Simulation summary

- SrCa15 (space group P4/mmm), (114) surface, ending in SrCa15 over SrCa15: r2SCAN work function φ 3.03 eV
- Pd3B (space group Pnma, no. 62), (001) facet, terminated by B over Pd: r2SCAN work function φ 4.89 eV